Computed values

## α-cristobalite SiO2(101) with 4.9 F per nm², etch step (*O)3SiF + HF(g) + H2O(g) → (*O)2SiF2 + *OH + H2O(g) (HF breaking the Si-O back bond, with H2O as the proton's relay), 1.63 nm² cell
rev-vdW-DF2//r²SCAN+rVV10 results
remark: not checked against measurements; a better way to the gas may need less
energy required to desorb the volatile reaction product: 0.59 eV